Simulation summary

With GGA-PBE, we obtain for ordered EuSe0.5S0.5 in R-3m a mean atomic volume of 27 Å³ per atom.

Calculations on NaMgSb (sodium magnesium antimonide) in R-3m with optB86b-vdW yield a formation energy from the elements of -0.5 eV per atom.

Calculations on RbAu2Br7 in C2 with HSE06 hybrid DFT yield a calculated bandgap energy of 1.7 eV.

Calculations on KCu2P4 (potassium copper phosphide) in I4/mmm with r2SCAN meta-GGA yield a mean atomic volume of 19 Å³ per atom.

With HSE06 hybrid DFT, we obtain for CsLaMgF6 (cesium lanthanum magnesium fluoride) in F-43m a calculated smallest direct gap of 9.22 eV, a ρ of 4.07 g/cm^3 and a signed distance to the hull of all other phases (positive above) of 80 meV per atom.

Calculations on ThCo2 intermetallic in P6/mmm with r2SCAN meta-GGA yield a μ_0M (r2SCAN) of 0.00 T.

With GGA-PBE, we obtain for TaRh2B2 (tantalum rhodium boride) in P3_1 a mean atomic volume of 12 Å³ per atom.

Calculations on Ti2MoN3 (titanium molybdenum nitride) in P-62m with r2SCAN meta-GGA yield a net magnetic moment μ of 0.1 μB/atom.

With r2SCAN meta-GGA, we obtain for Cu3O4 (copper oxide) in I4_1/amd a mean atomic volume of 10 Å³ per atom.

Calculations on Rb2NaOsO6 (rubidium sodium osmium oxide) in Fmm2 with r2SCAN meta-GGA yield a maximum on-site magnetic moment of 0.80 μ_B, a μ0M of 0.08 T and an energetic preference for ferromagnetism over the lowest-lying alternative ordering of 0.0 meV per magnetic atom.

Calculations on CoMnI4 (cobalt manganese iodide) in P222_1 (transition: Néel) with r2SCAN linear response yield a θCW (linear response) of -194 K, a linear-response magnon bandwidth W of 36 meV and a magnon velocity from linear response of 11.7 km s⁻¹.

With HSEsol, we obtain for Cu2Mg2Se2S in R3m a net magnetic moment μ of 0.0 μB/atom.

With the learned potential PET-MAD, at its own relaxed structure and not DFT's, we obtain for Y2TcO5 (yttrium technetium oxide) in C2/m a V0 (MLIP-relaxed structure) of 13.10 Å³ per atom, a ML-potential energy of formation for structures optimised with the same potential of -3.053 eV per atom and a machine-learned force field energy above the hull of competing phases at MLFF-optimised geometries of 0.0 meV per atom.

Calculations on W2CrB6 (tungsten chromium boride) in P6/mmm with r2SCAN meta-GGA yield a formation energy from the elements of -0.2 eV per atom.

Calculations on CaNiIn2 intermetallic in Cmcm with r2SCAN meta-GGA yield a mean atomic volume of 21 Å³ per atom.

Calculations on LiF in P42/mnm with the RPA on formation and cohesion (on PBE's orbitals) yield a RPA formation energy of -3.10 eV per atom and a cohesive energy E_coh from ACFDT-RPA of 4.16 eV per atom. In the lab, LiF (Fm-3m) shows a cohesive energy of 849 kJ/mol (enthalpy of atomization). In the lab, LiF (cubic, Fm-3m) shows a formation enthalpy of -612.1 kJ/mol (298 K).